In1 N4 Ta1 Zn2 [Pmn2₁], (110)-oriented surface, In termination above N | r²SCAN | theoretical gap at face: 1.99 eV